Calculated properties

We ran SevenNet-0 (machine-learned potential) on AgPtZrMg (F-43m, cubic) and found that its formation energy per atom is -0.59 eV per atom.